{"formula": "Zr4N", "sg": "Pm-3m, cubic", "xc": "DFT (PBEsol)", "mean density of states in a window of roughly ±0.2 eV centred on EF [states/eV per atom]": 0.789, "polycrystalline shear modulus in the Voigt-Reuss-Hill approximation [GPa]": 76.31, "Hill-averaged Young's modulus [GPa]": 194.6, "single-crystal elastic constant C11 [GPa]": 225.8, "single-crystal elastic constant C12 [GPa]": 103.0, "single-crystal elastic constant C44 [GPa]": 88.26}
{"formula": "ordered Mg0.25Cd0.25Zn0.5", "sg": "Cmmm, orthorhombic", "xc": "DFT (LDA)", "mean density of states in a window of roughly ±0.2 eV centred on EF [states/eV per atom]": 0.338}
{"formula": "delafossite CoPdO2", "xc": "vdW-DF2", "mean density of states in a window of roughly ±0.2 eV centred on EF [states/eV per atom]": 0.262, "mean Fermi speed [10⁵ m/s]": 3.440}
{"formula": "D1a Ni4W", "xc": "DFT (LDA)", "mean density of states in a window of roughly ±0.2 eV centred on EF [states/eV per atom]": 0.925}
{"formula": "NiAs-type AlAs", "case": "under uniaxial strain of +2% in the [0001] direction, other dimensions fixed", "xc": "DFT (PBEsol)", "mean density of states in a window of roughly ±0.2 eV centred on EF [states/eV per atom]": 0.237, "mean Fermi speed [10⁵ m/s]": 6.068, "strain energy [meV atom⁻¹]": 3.017, "uniaxial stress (tension positive) [GPa]": 2.936}
{"formula": "AgNi", "sg": "R-3m, rhombohedral", "xc": "hybrid DFT (HSE06)", "mean density of states in a window of roughly ±0.2 eV centred on EF [states/eV per atom]": 0.470, "spin polarization near EF [%]": -51.49, "max. atomic spin moment ms [Bohr magnetons]": 0.977}
{"formula": "GaCdZr4", "sg": "I422, tetragonal", "case": "under uniaxial strain of +2% in the [110] direction, other dimensions fixed", "xc": "DFT (PBEsol)", "mean density of states in a window of roughly ±0.2 eV centred on EF [states/eV per atom]": 0.999, "strain energy [meV atom⁻¹]": 4.159, "uniaxial stress (tension positive) [GPa]": 3.206}
{"formula": "Nb4SiCN2", "sg": "Pmm2, orthorhombic", "xc": "HISS", "mean density of states in a window of roughly ±0.2 eV centred on EF [states/eV per atom]": 0.226}
{"formula": "NiRhNb", "sg": "I4mm, tetragonal", "xc": "OFR2", "mean density of states in a window of roughly ±0.2 eV centred on EF [states/eV per atom]": 0.511, "mean Fermi speed [10⁵ m/s]": 3.584}
{"formula": "SnGaTi4", "sg": "P-6m2, hexagonal", "xc": "optB86b-vdW", "mean density of states in a window of roughly ±0.2 eV centred on EF [states/eV per atom]": 1.039}
{"formula": "Nb5Al", "sg": "Cmmm", "xc": "WC", "mean density of states in a window of roughly ±0.2 eV centred on EF [states/eV per atom]": 0.914}
{"formula": "CmCo2", "sg": "Fd-3m, cubic", "xc": "DFT (r2SCAN)", "remark": "not the ground state", "mean density of states in a window of roughly ±0.2 eV centred on EF [states/eV per atom]": 1.111, "spin polarization near EF [%]": -75.66, "single-crystal elastic constant C11 [GPa]": 54.40, "single-crystal elastic constant C12 [GPa]": 146.9, "single-crystal elastic constant C44 [GPa]": -41.94, "max. atomic spin moment ms [Bohr magnetons]": 6.473}